{"compound": "ordered HfS₀.₅Se₁.₂₅Te₀.₂₅", "space_group": "P3m1, trigonal", "method": "DFT (PBEsol)", "electronic density of states near the Fermi level (within about 0.4 eV) [states/eV per atom]": 0.187}
{"compound": "cadmium(II) bromide", "system": "free-standing 2D crystal, 2L, θ = 180°, Br atop Br", "method": "DFT-LDA", "ionisation energy [eV]": 7.25}
{"compound": "YPdAsP", "space_group": "P4/nmm, tetragonal", "method": "PBEsol+SOC", "electronic density of states near the Fermi level (within about 0.4 eV) [states/eV per atom]": 0.662}
{"compound": "Ta₂Nb₅V₅ intermetallic", "space_group": "P2/c, monoclinic", "system": "superlattice, 2/2 stacking", "method": "r2SCAN meta-GGA", "average distance between V and its 8 nearest neighbours [angstrom]": 2.701, "average distance between Nb and its 8 nearest neighbours [angstrom]": 2.810}